Calculations on SiC in P63/mmc with PET-OMat-S (machine-learned potential) yield an energy difference ΔE with respect to the P3m1 phase of 787.0 meV per atom.